DFT results

4H-SiC (space group P6$_{3}$mc), Au$_{Si}$, 4H crystal, h site of the Si sublattice, uncharged defect, spin 2S = 3, mean over all directions | HSE06 (partly with r2SCAN force constants) + T-matrix and Boltzmann transport (remark: the same calculation in r2SCAN missed its lab check; leaves out scattering by the defect's spin or reorientation; rough, as it's largely extrapolated to long waves; from a small supercell, whose images affect the defect strongly) | lattice thermal conductivity at 300 K for a defect concentration of 1 × 10²¹ cm⁻³: 36.0 W/(m K)